First-principles data

orthorhombic Pd3Zn3Al2 intermetallic in Pmm2, at p = 12 GPa / LDA / DOS(E_F) 0.275 states/eV per atom